DFT results

Q: What does DD-RSH-CAM give for an interstitial Ag atom in AlAs (aluminum arsenide) (remark: this charge state isn't settled)?
A: The d_NN(Ag–Al) at q = +1 is 2.61 Å and the d_NN(Ag–Al) at q = 0 is 2.58 Å.